First-principles data

Q: What does HSE06 on r2SCAN geometries give for an O atom (of a hydroxyl; neighbours In at 2.13 Å (which has 5 O), In at 2.14 Å (6 O); H at 0.977 Å; 0.98 Å from the defect) at interstitial H (charge +1; as a hydroxyl; nearest metals In at 2.6 Å, In at 2.8 Å, In at 2.8 Å, Ga at 3.3 Å and In at 3.6 Å) in amorphous oxide of In and Ga in the atomic ratio 2:1 (remark: such values missed their lab check; a learned potential made the glass)?
A: The NQCC C_Q for ¹⁷O is 7.50 MHz and the electric field gradient asymmetry parameter is 0.54.

Task: estimate the LAK on r2SCAN geometries result for an O atom (bonded to 1 In, 1 Ga and 1 Zn at 1.83 to 2.00 Å) in amorphous In-Ga-Zn oxide (In:Ga:Zn = 1:4:1) (defect-free, quenched sample 7) (remark: such values missed their lab check; a learned potential made the glass).
Answer: NQCC C_Q for ¹⁷O 5.33 MHz